{"formula": "NiGaAlO4", "sg": "Imma", "case": "neutral O vacancy", "xc": "r2SCAN", "change of the net moment by a vacancy [μB]": 0.00}
{"formula": "Sr5Al9", "sg": "R-3m", "case": "(0001) slab", "xc": "r2SCAN", "surface energy [J/m2]": 0.6}
{"formula": "AgCr7N16", "sg": "Amm2", "xc": "r2SCAN", "density [g/cm³]": 5.45, "energy above competing phases [meV/atom]": 470, "cohesive energy [eV/atom]": 4.37, "states at Fermi level [per eV per atom]": 0.35}
{"formula": "Tb3SnTe2", "sg": "C2/c", "xc": "r²SCAN+rVV10", "bulk modulus [GPa]": 65}
{"formula": "Cd4SeS3", "sg": "Pmn21", "xc": "HSE06+D3", "net magnetic moment [μB/atom]": 0.0}
{"formula": "Sc5Pt3", "sg": "P6_3/mcm", "case": "(10-12) slab", "xc": "r2SCAN", "surface energy [J/m2]": 1.2}
{"formula": "Cu7Ag", "sg": "Fm-3m", "case": "H at an interstitial site (H_i)", "xc": "r2SCAN", "binding energy of one added H atom [eV]": -0.27, "volume that one added H atom takes up [Å³]": 2.7, "change of the cell's net moment with one H atom added [μB]": 0.00}
{"formula": "Zn2GeS4", "sg": "I-4", "xc": "r2SCAN", "volume [Å³/atom]": 21}
{"formula": "Rb16Hg7MnF32", "sg": "P4/mmm", "xc": "r²SCAN0", "calculated band gap [eV]": 3.5}
{"formula": "ZrNbTe4", "sg": "C2/m", "xc": "vdW-DF3-opt2", "density [g/cm³]": 6.96, "energy above competing phases [meV/atom]": 42, "states at Fermi level [per eV per atom]": 0.59}
{"formula": "GaBi2Te", "sg": "P4/mmm", "case": "(211) slab", "xc": "r²SCAN+rVV10", "remark": "perhaps lowered by a distortion", "surface energy [J/m2]": 0.3}
{"formula": "scheelite-type strontium molybdate", "xc": "G0W0 from r²SCAN", "calculated band gap by G0W0 [eV]": 6.20}